{"compound": "gaseous Pd(OH)(Me-amd)⁻", "system": "doublet, anion of: (N,N'-dimethylacetamidinato)(hydroxo)palladium", "method": "ωB97X-D3(BJ)", "R_Pd–O [Å]": 2.033, "shortest Pd–N bond length (central atom to ligand) [Å]": 2.095, "max. central atom-ligand distance d(Pd-N) [Å]": 2.581, "nitrogen–palladium–nitrogen angle [deg]": 56, "smallest angle between Pd–N and Pd–O bonds at the same Pd atom [deg]": 128, "maximum N-Pd-O angle [deg]": 175}